First-principles data

crystal, space group, system, theory, remark, PL band width W(0 K) for hole capture by the +5 state [eV]
polar orthorhombic hafnium oxide, "Pca2₁, no. 29", "C_O, O site surrounded by 4 Hf atoms averaging 2.18 Å away, m_tot(q = +6) = 0 μB, m_tot(q = +5) = 1 μB, q = +5 not in its ground-state configuration", hybrid DFT (HSE06), it has rearranged away from the named sites; one charge is never the lowest (negative U); an unsure charge correction; a lower structure may be missing; such values missed their lab check, 0.54